DFT results

[hybrid DFT (HSE06)] cubic Sn₃ZnTi₁₂ (space group #229) (remark: doubtful: it includes the strain energy of another functional's geometry): energy of mixing from Ti3Sn and Ti3Zn in the Pm-3m structure = 7.880 meV/atom
[DFT (LDA)] Ti6ZnSn (space group P4/mmm) (remark: doubtful: it includes the strain energy of another functional's geometry): energy of mixing from Ti3Sn and Ti3Zn in the Pm-3m structure = -8.161 meV/atom